Q: What does r2SCAN+U give for BaNd2CoO5 (space group Immm)?
A: The effective mass of electrons along the crystallographic c axis is 0.60 m_0, the effective electron mass in the b direction is 0.92 m_0 and the electron effective mass along a is 1.6 m_0.

Task: estimate the r2SCAN+rVV10 result for C15H16N2O2 (space group P-1).
Answer: effective mass m_n* for electrons 9° away from the a axis 36 m_0 and electron mass 11° off the c-axis 45 m_0

Task: estimate the r2SCAN+U result for α-Na3UO4.
Answer: effective mass of electrons along the crystallographic c axis 4.6 m_0

Task: estimate the r2SCAN+rVV10 result for Rb3PrTb2Te6 (space group C2/m).
Answer: effective electron mass in the b direction 0.42 m_0, electron effective mass along a 0.43 m_0 and effective electron mass along c* 0.72 m_0